First-principles data

Q: What does r2SCAN meta-GGA give for MoSi2 (C11b), (114)[1-10] symmetric tilt GB, Si on Mo site (a single antisite in a boundary cell of area 0.81 nm²) (remark: not checked against measurements)?
A: The segregation energy at the most stable site, relative to a substitutional site in bulk MoSi2 (negative = favorable segregation) is -2.78 eV.